formula, symmetry, system, method, "d(Zr–Zr) (most elongated Zr–Zr bond, shear strain γ = 0%) [Å]", "d(Zr–Zr) (most elongated Zr–Zr bond, shear strain γ = 1.4%) [Å]", "d(Zr–Zr) (most elongated Zr–Zr bond, shear strain γ = 3.5%) [Å]", "d(Zr–Zr) (most elongated Zr–Zr bond, shear strain γ = 7%) [Å]", "d(Zr–Zr) (most elongated Zr–Zr bond, shear strain γ = 10.5%) [Å]", "d(Zr–Zr) (most elongated Zr–Zr bond, shear strain γ = 14%) [Å]"
Zr, "P6_3/mmc, hexagonal", "under (0001)[2-1-10] shear, all other stress components relaxed", DFT-r2SCAN, 3.186, 3.204, 3.233, 3.284, 3.343, 3.405